Simulation summary

PBEsol predicts that GeSiN₂O (space group P2₁) has a cell length a of 5.372 angstrom, a b lattice parameter of 4.987 angstrom, a lattice parameter c of 5.390 angstrom, a crystal density of 3.726 g/cc, a mean nearest-neighbor separation of 1.699 angstrom and an interaxial angle β in the conventional cell of 116.7 °.

HSE06 predicts that an AlBN₂(112̄0) slab (space group P3m1) (7.1 Å slab) has an EA of 2.2 eV.

optB88-vdW predicts that a Sb atom occupying a Te lattice site in 1T-PtTe₂ (5.56% Sb-doped) has a D(E) averaged from about 0.4 eV below to about 0.4 eV above E_F of 0.360 states/eV per atom.

LDA predicts that a Zr atom occupying a Ti lattice site in beta-TiCl₃ (25% Zr-doped) has a D(E) averaged from about 0.4 eV below to about 0.4 eV above E_F of 0.488 states/eV per atom.

MACE-MPA-0 (machine-learned potential) gives Co₂InSb (space group C2/m) (remark: without LO-TO splitting) a highest optical phonon frequency at Γ of 226 cm-1.

PBE gives an O atom occupying a N lattice site (next to 3 Ge) in Zr₃Ge₃N₈ (space group R3) (sublattice concentration 1/16) a theoretical largest energy gap near the Fermi level of 0.672 eV and a theoretical energy gap between occupied and unoccupied states of 0.000 eV.

PBE+D3(BJ) gives a sheet of W2MoS6 (space group Cm) (2 layers) a cleaving energy of 0.6 J/m2.

SevenNet-l3i5 (machine-learned potential) predicts that LiAgTaNbO₆ (space group R3) has an enthalpy of formation of -2.2 eV per atom.

PBE+D3 predicts that Al₃PAs₂ (space group P3m1) (remark: doubtful: it includes the strain energy of another functional's geometry) has an enthalpy of formation of -0.5 eV per atom.

When InN (P63mc) is measured, the electron affinity is 5.8 eV (approximate value). WC gives a cubic InN(110) slab (10.7 Å slab) an EA of 4.9 eV.

Measurements on undoped Se (grey (trigonal), P3121) find a band gap of 1.8 eV. r2SCAN+D4 predicts that a substitutional I dopant in gray Se (sublattice concentration 1/27) has a theoretical largest energy gap near the Fermi level of 0.533 eV and a theoretical energy gap between occupied and unoccupied states of 0.000 eV.

r2SCAN gives a neutral vacant Pt site (4-fold site) in ScTaPt₂Ga₂ (space group Pmc2₁) (24-atom cell, chemical potentials of the pure elements) an E_form of 2.1 eV.